DFT results

## random hcp Ti0.833Al0.167 alloy
DFT (r2SCAN) results
remark: this method probably overstates the magnetism
mean magnetic moment of Ti: 0.00 μB
mean magnetic moment of Al: 0.00 μB